First-principles data

Calculations on the neutral complex [CeF4(H2O)4] in water (snub disphenoid, spin singlet) with B3LYP-D4/C-PCM with 12 explicit outer waters yield a mean bond length from Ce to F of 2.175 Å, a mean bond length from Ce to water of 2.564 Å, a number of hydrogen bonds donated to the outer waters of 7 and a number of hydrogen bonds accepted from the outer waters of 7.